Compound & Symmetry & Theory & Shortest interatomic distance involving Zr [Å] \\
\hline
ZrSSe & P21/m & HSE06+D3 & 2.548 \\
ZrHfO$_{4}$ & P2$_{1}$/c, no. 14 & r²SCAN & 2.099 \\